Calculated properties

compound	case	functional	shortest Mn-Cu distance [Å]	Bader charge of the Mn solute [e]	expansion normal to the boundary, relative to the clean one [Å]	magnetic moment of the Mn solute [μB]
Mn at the Σ5 [001] symmetric tilt grain boundary with (210) boundary plane in fcc Cu	substituting for Cu, 3.5 solute atoms per nm²	DFT-r2SCAN	2.65	0.77	0.14	4.12